When a surface Hf atom (bonded to 4 O and 2 F, and to O of the adsorbate; 1.0 Å below the adsorbate-free surface's top heavy atom) beside intact adsorbed H2O on fluorinated monoclinic HfO2(001), with 7.6 bridging F per nm² (coverage 0.95 per nm²) is calculated with HSE06 ΔSCF on r2SCAN+rVV10 geometries (remark: its lab check passed, but had no case like this; one of several forms of this termination; the surface is metastable, as it has a lower form; its calibration, in a metal, may not carry over; less sure for a transition metal in a compound), the core-level Hf 4f7/2 binding energy (from the vacuum level of the adsorbate-free surface, calibrated to one measured line) is 22.79 eV.